## alpha-alumina in R-3c, Zn substituting for Al, charge -1
HSE06 (partly with r2SCAN force constants) + T-matrix results
remark: not checked against measurements; the defect's scattering is probably a little low; a weak resonance can come from the cell's size
resonant phonon-scattering frequency: 4.5 THz

## 3C-silicon carbide in F-43m, Sc substituting for C, charge +1, Sc relaxed off the site, like an interstitial beside a vacancy
r2SCAN + T-matrix results
remark: not checked against measurements; the defect's scattering is probably a little low; a weak resonance can come from the cell's size
resonant phonon-scattering frequency: 6.3 THz

## cubic diamond (carbon), substitutional Na, charge +1, 2 unpaired electrons
r2SCAN + T-matrix results
remark: not checked against measurements; leaves out scattering by the defect's spin or reorientation; rough, as its spin state depends on the k-points
resonant phonon-scattering frequency: 6.2 THz

## zinc blende GeSi, H interstitial, ordered model, charge -1
PBEsol (partly with r2SCAN force constants) + T-matrix results
remark: not checked against measurements; from a small supercell, whose images affect the defect strongly; the real, disordered material conducts heat much less well
resonant phonon-scattering frequency: 2.2 THz